Computed values

A chemically disordered alloy of Sb1.75Rh0.25Te3 (R-3m, no. 166) was studied in r2SCAN+rVV10, where its mixing enthalpy ΔH_mix equals 2.3 meV atom⁻¹, its regular-solution interaction parameter equals 0.053 eV per shared site, its net spin magnetization equals 0.00 μ_B/atom, its crystal density equals 6.51 g/cm3 and its volume expansion relative to Vegard's rule equals 1.0 %. A chemically disordered alloy of Co2Mn0.5Hf0.5Sn (Fm-3m, no. 225) was studied in r²SCAN, where its mixing enthalpy ΔH_mix equals 22.1 meV atom⁻¹, its regular-solution interaction parameter equals 0.353 eV per shared site, its net spin magnetization equals 0.88 μ_B/atom, its crystal density equals 10.35 g/cm3 and its volume expansion relative to Vegard's rule equals 0.6 %.